When hcp Pd (+2% biaxial strain in the (10-10) plane) is calculated with GFN1-xTB (tight binding), the lowest q = 0 optical phonon frequency ν_opt (minus sign if imaginary) is 50.67 cm⁻¹.